First-principles data

At the rev-vdW-DF2 level, the reaction MoO* → Mo* + O* on Mo(111) shows a length of the breaking Mo-O bond in the transition state of 3.62 Å, a ν‡ (magnitude of the imaginary frequency, fixed slab) of 109 cm⁻¹, a net atomic Bader charges summed over the adsorbate in the transition state of -0.99 e and a ZPE(TS) − ZPE(reactant state) of -0.01 eV.